Simulation summary

Compound & Symmetry & System & Method & Remark & on-site spring constant k$_{min}$ of gold in the most compliant direction [eV/Å²] & on-site force constant of Au along the intermediate principal axis [eV/Å²] & Au self-force constant along the stiffest principal axis [eV/Å²] \\
\hline
diamond-cubic germanium & Fd-3m, no. 227 & gold at an interstitial site ($\mathrm{Au_{i}}$), charge state +1 & r²SCAN & rough, as an atom is too loosely held to be harmonic & 1.4 & 8.4 & 8.4 \\
3C-silicon carbide & F-43m, no. 216 & gold at an interstitial site ($\mathrm{Au_{i}}$), charge state +1 & PBEsol & from a small supercell, whose images affect the defect strongly & 4.3 & 18.8 & 26.1 \\